GaAlCO (P3m1), at 5 GPa; DFT (PBEsol); relative volume variation: -3.199 %
Ba$_{2}$ZrTiO$_{6}$ (P4/mmm), at 8 GPa; DFT (PBEsol); relative volume variation: -4.200 %